Simulation summary

Calculations on PH2/NiSi(010) (Ni/Si-terminated, axis convention b < a < c) with r2SCAN+rVV10//rev-vdW-DF2 (remark: the same calculation in rev-vdW-DF2 missed its lab check) yield a formation energy (against PH3(g) and H2(g)) of -1.44 eV.
With ωB97X-D3(BJ), we obtain for the gas-phase ligand-exchange reaction Rh(CH2CHCH2)3 + BH3 → RhH(CH2CHCH2)2 + BH2CH2CHCH2 a transition-state entropy at 298 K and 1 bar (relative to the separated reactants, singlet path, step 2 of 2) of -149.2 J/(mol K) and a zero-point contribution to the transition-state enthalpy (relative to the separated reactants, singlet path, step 2 of 2) of 7.8 kJ/mol.